* MnFePd4Al8 (P2/m): PET-OMat-S (machine-learned potential) Hill-averaged shear modulus G_H 57.59 GPa, modulus of elasticity (Hill average) 150.7 GPa, frequency of the highest optical mode at Γ in the computed cell 337.2 cm⁻¹, excess enthalpy over a mechanical mixture of R-3m MnPd2Al4 and R-3m FePd2Al4 1.126 meV per atom, ν (Hill average) 0.308, longitudinal sound velocity v_l (polycrystalline) 5.921 km/s
* Ta3Mo4 (R-3m): EAM (force field) Hill-averaged shear modulus G_H 94.74 GPa, modulus of elasticity (Hill average) 249.6 GPa, elastic constant C11 361.9 GPa, elastic constant C12 168.7 GPa, elastic constant C13 158.5 GPa, elastic constant C33 357.9 GPa
* YFeF6 (Fm-3m): GGA-PBEsol Hill-averaged shear modulus G_H 36.50 GPa, modulus of elasticity (Hill average) 96.49 GPa, elastic constant C11 227.2 GPa, elastic constant C12 21.65 GPa, elastic constant C44 15.05 GPa, max. atomic spin moment m_s 4.074 μB
* Ba6MgPbO2 (Fm-3m): SevenNet-0 (machine-learned potential) Hill-averaged shear modulus G_H 13.59 GPa, modulus of elasticity (Hill average) 36.55 GPa, frequency of the highest optical mode at Γ in the computed cell 253.5 cm⁻¹, excess enthalpy over a mechanical mixture of Pm-3m Ba3MgO and Pm-3m Ba3PbO -1.317 meV per atom, ν (Hill average) 0.345, longitudinal sound velocity v_l (polycrystalline) 3.345 km/s
* Rb2LiMnH6 (P-3m1): r2SCAN meta-GGA Hill-averaged shear modulus G_H 11.25 GPa, modulus of elasticity (Hill average) 27.97 GPa, elastic constant C11 38.42 GPa, elastic constant C12 13.06 GPa, elastic constant C13 -1.05 GPa, elastic constant C33 65.34 GPa
* Ti2NbMo3 (Amm2): PET-OMat-S (machine-learned potential) Hill-averaged shear modulus G_H 45.78 GPa, modulus of elasticity (Hill average) 126.7 GPa, ν (Hill average) 0.383, longitudinal sound velocity v_l (polycrystalline) 5.476 km/s, transverse wave speed c_T in a polycrystalline solid 2.382 km/s, Debye temperature from elastic constants 315.6 K
* In3Al2GaAs3Sb3 (P31m): r2SCAN meta-GGA Hill-averaged shear modulus G_H 30.17 GPa, modulus of elasticity (Hill average) 76.77 GPa, excess enthalpy over a mechanical mixture of P3m1 InGaAsSb and P3m1 InAlAsSb 0.746 meV per atom, ν (Hill average) 0.272, empirically estimated Vickers hardness 4.555 GPa, longitudinal sound velocity v_l (polycrystalline) 4.358 km/s
* TaIrNi4 (F-43m): SevenNet-l3i5 (machine-learned potential) Hill-averaged shear modulus G_H 80.01 GPa, modulus of elasticity (Hill average) 218.6 GPa, elastic constant C11 349.5 GPa, elastic constant C12 234.1 GPa, elastic constant C44 99.57 GPa, frequency of the highest optical mode at Γ in the computed cell 414.4 cm⁻¹
* L12 Fe3Ni: MACE-MPA-0 (machine-learned potential) Hill-averaged shear modulus G_H 46.29 GPa, modulus of elasticity (Hill average) 124.3 GPa, alloy formation energy referenced to the Fm-3m phases of nickel and iron -45.72 meV per atom, ν (Hill average) 0.342, longitudinal sound velocity v_l (polycrystalline) 4.881 km/s, transverse wave speed c_T in a polycrystalline solid 2.389 km/s
* Pt2NiAg (P4/mmm): EAM (force field) Hill-averaged shear modulus G_H 47.85 GPa, modulus of elasticity (Hill average) 131.6 GPa, elastic constant C11 289.5 GPa, elastic constant C12 127.2 GPa, elastic constant C13 152.1 GPa, elastic constant C33 178.1 GPa
* Cs3TaS2Se2 (Fmm2): GGA-PBEsol Hill-averaged shear modulus G_H 5.90 GPa, modulus of elasticity (Hill average) 15.74 GPa, frequency of the highest optical mode at Γ in the computed cell 427.2 cm⁻¹, ν (Hill average) 0.334, longitudinal sound velocity v_l (polycrystalline) 2.311 km/s, transverse wave speed c_T in a polycrystalline solid 1.154 km/s
* AgNbS3 (Cmcm): PET-OMAD-S (machine-learned potential) Hill-averaged shear modulus G_H 27.88 GPa, modulus of elasticity (Hill average) 75.92 GPa, frequency of the highest optical mode at Γ in the computed cell 368.9 cm⁻¹, ν (Hill average) 0.362, longitudinal sound velocity v_l (polycrystalline) 4.829 km/s, transverse wave speed c_T in a polycrystalline solid 2.247 km/s
* CrRuPt4 (Amm2): PET-OMat-S (machine-learned potential) Hill-averaged shear modulus G_H 71.78 GPa, modulus of elasticity (Hill average) 194.3 GPa, frequency of the highest optical mode at Γ in the computed cell 189.2 cm⁻¹, excess enthalpy over a mechanical mixture of P-62m CrRu5 and P-62m CrPt5 -6.441 meV per atom, ν (Hill average) 0.354, longitudinal sound velocity v_l (polycrystalline) 4.267 km/s
* W2Au10ZnPd3 (Amm2): MACE-MPA-0 (machine-learned potential) Hill-averaged shear modulus G_H 35.52 GPa, modulus of elasticity (Hill average) 98.34 GPa, frequency of the highest optical mode at Γ in the computed cell 165.4 cm⁻¹, excess enthalpy over a mechanical mixture of Fmmm WAu5Pd2 and Fmmm WAu5Zn2 -13.70 meV per atom, ν (Hill average) 0.384, longitudinal sound velocity v_l (polycrystalline) 3.381 km/s
* Fr2KAlCl6 (Fm-3m): GGA-PBEsol Hill-averaged shear modulus G_H 10.50 GPa, modulus of elasticity (Hill average) 27.01 GPa, elastic constant C11 43.93 GPa, elastic constant C12 9.65 GPa, elastic constant C44 7.48 GPa
* Sc3Pd2PtSn3 (P-6): PET-OMAD-S (machine-learned potential) Hill-averaged shear modulus G_H 49.52 GPa, modulus of elasticity (Hill average) 129.9 GPa, frequency of the highest optical mode at Γ in the computed cell 236.6 cm⁻¹, ν (Hill average) 0.311, longitudinal sound velocity v_l (polycrystalline) 4.543 km/s, transverse wave speed c_T in a polycrystalline solid 2.378 km/s
* Rh2NiGe (Fm-3m): MACE-MPA-0 (machine-learned potential) Hill-averaged shear modulus G_H 37.23 GPa, modulus of elasticity (Hill average) 105.9 GPa, elastic constant C11 236.4 GPa, elastic constant C12 223.0 GPa, elastic constant C44 94.30 GPa, ν (Hill average) 0.422
* La3Rh2Ga3 (P-62m): SevenNet-0 (machine-learned potential) Hill-averaged shear modulus G_H 7.16 GPa, modulus of elasticity (Hill average) 20.69 GPa, elastic constant C11 71.88 GPa, elastic constant C12 63.00 GPa, elastic constant C13 57.99 GPa, elastic constant C33 64.47 GPa
* Sc4TlIn3Se8 (R-3m): GGA-PBEsol Hill-averaged shear modulus G_H 28.48 GPa, modulus of elasticity (Hill average) 71.41 GPa, elastic constant C11 85.36 GPa, elastic constant C12 23.94 GPa, elastic constant C13 31.50 GPa, elastic constant C33 91.30 GPa
* CdZnSiGeAs4 (I-4): PET-OMat-S (machine-learned potential) Hill-averaged shear modulus G_H 32.02 GPa, modulus of elasticity (Hill average) 81.03 GPa, elastic constant C11 87.90 GPa, elastic constant C12 42.25 GPa, elastic constant C13 43.63 GPa, elastic constant C33 83.43 GPa
* Sc3SiSe2 (C2/c): PET-OMat-S (machine-learned potential) Hill-averaged shear modulus G_H 49.23 GPa, modulus of elasticity (Hill average) 122.3 GPa, ν (Hill average) 0.243, longitudinal sound velocity v_l (polycrystalline) 5.798 km/s, transverse wave speed c_T in a polycrystalline solid 3.380 km/s, Debye temperature from elastic constants 407.1 K
* Ta3As (I-4): PET-MAD-S 1.6 (machine-learned potential) Hill-averaged shear modulus G_H 77.22 GPa, modulus of elasticity (Hill average) 204.0 GPa, elastic constant C11 284.4 GPa, elastic constant C12 144.7 GPa, elastic constant C13 138.2 GPa, elastic constant C33 299.6 GPa
* Nb2Mo6C3N5 (P3m1): PET-OMat-S (machine-learned potential) Hill-averaged shear modulus G_H 194.6 GPa, modulus of elasticity (Hill average) 486.6 GPa, elastic constant C11 550.4 GPa, elastic constant C12 199.6 GPa, elastic constant C13 187.4 GPa, elastic constant C33 683.2 GPa
* Ta3W5 (R32): EAM (force field) Hill-averaged shear modulus G_H 96.23 GPa, modulus of elasticity (Hill average) 252.5 GPa, frequency of the highest optical mode at Γ in the computed cell 249.2 cm⁻¹, alloy formation energy referenced to the Pm-3n phases of tungsten and tantalum -34.74 meV per atom, ν (Hill average) 0.312, longitudinal sound velocity v_l (polycrystalline) 4.483 km/s
* HfTiPdCu (P4mm): PET-OMat-S (machine-learned potential) Hill-averaged shear modulus G_H 61.11 GPa, modulus of elasticity (Hill average) 159.0 GPa, elastic constant C11 184.6 GPa, elastic constant C12 110.3 GPa, elastic constant C13 103.1 GPa, elastic constant C33 195.2 GPa
* Ca6SiGeO2 (Fm-3m): GGA-PBEsol Hill-averaged shear modulus G_H 53.61 GPa, modulus of elasticity (Hill average) 125.9 GPa, frequency of the highest optical mode at Γ in the computed cell 392.2 cm⁻¹, ν (Hill average) 0.174, longitudinal sound velocity v_l (polycrystalline) 6.682 km/s, transverse wave speed c_T in a polycrystalline solid 4.198 km/s
* Ba2Sr2TiCoO8 (Amm2): PET-OMat-S (machine-learned potential) Hill-averaged shear modulus G_H 57.69 GPa, modulus of elasticity (Hill average) 145.3 GPa, frequency of the highest optical mode at Γ in the computed cell 699.8 cm⁻¹, excess enthalpy over a mechanical mixture of Cmmm Sr4TiCoO8 and Cmmm Ba4TiCoO8 18.02 meV per atom, ν (Hill average) 0.260, longitudinal sound velocity v_l (polycrystalline) 5.618 km/s
* TiRu4Si2Ge (Pmmm): r2SCAN meta-GGA Hill-averaged shear modulus G_H 104.1 GPa, modulus of elasticity (Hill average) 274.8 GPa, excess enthalpy over a mechanical mixture of Pmmm TiRu4Si3 and Pmmm TiRu4Ge3 12.15 meV per atom, ν (Hill average) 0.320, longitudinal sound velocity v_l (polycrystalline) 6.562 km/s, transverse wave speed c_T in a polycrystalline solid 3.374 km/s
* BaScAuTe3 (P21/m): PET-MAD-S 1.6 (machine-learned potential) Hill-averaged shear modulus G_H 19.05 GPa, modulus of elasticity (Hill average) 48.57 GPa, ν (Hill average) 0.275, longitudinal sound velocity v_l (polycrystalline) 3.022 km/s, transverse wave speed c_T in a polycrystalline solid 1.685 km/s, Debye temperature from elastic constants 177.0 K
* CsK2OCl (P4/mbm): r2SCAN meta-GGA Hill-averaged shear modulus G_H 11.02 GPa, modulus of elasticity (Hill average) 27.91 GPa, elastic constant C11 36.50 GPa, elastic constant C12 12.04 GPa, elastic constant C13 9.11 GPa, elastic constant C33 46.07 GPa
* Nb2Fe (I4/mmm): MEAM (force field) Hill-averaged shear modulus G_H 49.76 GPa, modulus of elasticity (Hill average) 136.5 GPa, elastic constant C11 253.9 GPa, elastic constant C12 146.9 GPa, elastic constant C13 141.2 GPa, elastic constant C33 231.0 GPa
* AgAuCdO4 (P-1): MACE-MPA-0 (machine-learned potential) Hill-averaged shear modulus G_H 35.76 GPa, modulus of elasticity (Hill average) 95.23 GPa, frequency of the highest optical mode at Γ in the computed cell 561.2 cm⁻¹, excess enthalpy over a mechanical mixture of I41/a Ag2CdO4 and I41/a Au2CdO4 -3.304 meV per atom, ν (Hill average) 0.332, longitudinal sound velocity v_l (polycrystalline) 4.056 km/s